First-principles data

Within r²SCAN+rVV10, one Sc adatom on unsupported graphene with a four-atom hole (a C and its three first neighbours) whose 6 dangling bonds are each passivated by one H (where it lands, in a periodic sheet of 74 atoms) is found to have a work function (on the atom's side) of 3.97 eV. H/Mo(110) with 21.5 H atoms nm⁻² adsorbed on the originally clean surface (0.84 nm² cell) was studied in r²SCAN+rVV10 (remark: this method missed its lab check on level shifts), where its work function equals 4.97 eV and its change in work function from the unmodified surface equals 0.31 eV. Within rev-vdW-DF2, an adlayer of TaCp on Al-terminated Al3Ta(110) (1.4 nm² cell) is found to have a work function (4.3 per nm²) of 3.59 eV and a mean Bader charge per adsorbate (4.3 per nm²) of -0.25 e. Within rev-vdW-DF2//r²SCAN+rVV10, H/Ni(100) with 4.2 H atoms nm⁻² adsorbed on the originally clean surface (0.96 nm² cell) (remark: a rebuilt layer, which a real surface needn't reach; its electronic state is in doubt; r2SCAN+rVV10 missed its lab check on level shifts) is found to have a work function of 5.19 eV and a change in work function from the unmodified surface of 0.00 eV. NH₂ overlayer on W(110) (1.14 nm² cell) was studied in rev-vdW-DF2, where its work function (10.5 per nm²) equals 2.48 eV, its mean Bader charge per adsorbate (10.5 per nm²) equals -0.56 e, its work function (12.3 per nm²) equals 2.26 eV, its mean Bader charge per adsorbate (12.3 per nm²) equals -0.56 e, its work function (14.1 per nm²) equals 2.11 eV and its mean Bader charge per adsorbate (14.1 per nm²) equals -0.57 e. C₂H₅ overlayer on Pt(111) (1.29 nm² cell) was studied in rev-vdW-DF2, where its work function (4.7 per nm²) equals 4.52 eV, its mean Bader charge per adsorbate (4.7 per nm²) equals -0.01 e, its work function (5.4 per nm²) equals 4.46 eV, its mean Bader charge per adsorbate (5.4 per nm²) equals -0.02 e, its work function (6.2 per nm²) equals 4.34 eV and its mean Bader charge per adsorbate (6.2 per nm²) equals -0.02 e. Within r²SCAN+rVV10, a full inhibitor layer of trichloro(propyl)silane (bound by Si(nPr)Cl3 → SiC3H7Cl2* + Cl*) on Cu(111) (clean surface) (1.48 nm² cell, 2.0 molecules per nm²) is found to have a work function of 4.52 eV. an atomic iodine overlayer on the Mo/Si-terminated tetragonal MoSi₂(110) surface (1.25 nm² cell) was studied in rev-vdW-DF2 (remark: the surface itself rearranges), where its work function (8.0 per nm²) equals 4.84 eV and its mean Bader charge per adsorbate (8.0 per nm²) equals -0.28 e. Within r²SCAN+rVV10, one Y atom on free-standing graphene with a six-atom hole (one ring) (where it lands, in a periodic sheet of 66 atoms) is found to have a work function (on the atom's side) of 4.78 eV. A free-standing 0.65 nm thick (11-20) film of MoP (P-6m2) (4 atomic layers) was studied in RPBE on rescaled r²SCAN geometries (remark: this method missed its lab check on elements' work functions), where its work function equals 4.42 eV. Within PBEsol on rescaled r²SCAN geometries, a freestanding nanowire (growth direction [110], diameter 0.76 nm) of Al (Fm-3m, No. 225) (8 atoms per repeat) (remark: this method missed its lab check on elements' work functions) is found to have a work function of 4.26 eV. Within rev-vdW-DF2, (CH₃)₃CN/TaSi₂(10-12) adlayer system with Si termination (1.53 nm² cell) is found to have a work function (0.7 per nm²) of 4.51 eV, a mean Bader charge per adsorbate (0.7 per nm²) of -1.30 e, a work function (1.3 per nm²) of 4.10 eV, a mean Bader charge per adsorbate (1.3 per nm²) of -1.31 e, a work function (2.0 per nm²) of 3.89 eV and a mean Bader charge per adsorbate (2.0 per nm²) of -1.34 e. A freestanding nanowire (growth direction [110], diameter 0.42 nm) of NbP (I4₁md, No. 109) (4 atoms per repeat, as Nb2P2) was studied in PBEsol on rescaled r²SCAN geometries (remark: this method missed its lab check on elements' work functions; the relaxation wasn't fully converged), where its work function equals 4.45 eV. an Au(100) substrate with a pseudomorphic Ti coating (2 monolayers) was studied in r²SCAN+rVV10, where its work function equals 4.10 eV, its shortest distance from the first layer to substrate Au equals 2.82 Å, its magnitude of the top layer's Hirshfeld spin moment per atom equals 0.87 μB and its top layer's d-band centre relative to the Fermi level equals 1.18 eV. SiH₃/NbSi₂(10-12) adlayer system with Si termination (1.53 nm² cell) was studied in rev-vdW-DF2, where its work function (5.2 per nm²) equals 4.49 eV, its mean Bader charge per adsorbate (5.2 per nm²) equals -0.19 e, its work function (6.5 per nm²) equals 4.66 eV, its mean Bader charge per adsorbate (6.5 per nm²) equals -0.13 e, its work function (7.8 per nm²) equals 4.64 eV and its mean Bader charge per adsorbate (7.8 per nm²) equals -0.16 e. Within r²SCAN+rVV10, pseudomorphic Co on Al(111) (2 monolayers) is found to have a work function of 4.25 eV, a shortest distance from the first layer to substrate Al of 2.49 Å, a magnitude of the top layer's Hirshfeld spin moment per atom of 2.09 μB and a top layer's d-band centre relative to the Fermi level of -1.92 eV.